Computed values

We ran rVV10 on ZrTa₃Si₄Te₄ (space group I4mm, no. 107) (+1.2% biaxial strain in the (001) plane) and found that its electronic density of states near the Fermi level (within about 0.4 eV) is 0.401 states/eV per atom, its energy relative to the unstrained structure is 3.719 meV per atom and its average of the two in-plane principal stresses (tension taken as positive) is 2.197 GPa.

When Mg₈Cu₂AlZn (space group P422, no. 89) is calculated with DFT-LDA, the electronic density of states near the Fermi level (within about 0.4 eV) is 0.367 states/eV per atom.